DFT results

Task: estimate the HSE result for interstitial tungsten in α-Al<sub>2</sub>O<sub>3</sub> (R-3c) (net magnetization 1 μB (q = -1), 0 μB (q = -2)) (remark: one charge is never the lowest (negative U); such barriers missed their lab check, and real ones can be far lower).
Answer: classical capture barrier from the configuration-coordinate curves (electron capture at charge -1) 0.01 eV and Marcus capture barrier (electron capture at charge -1) 0.01 eV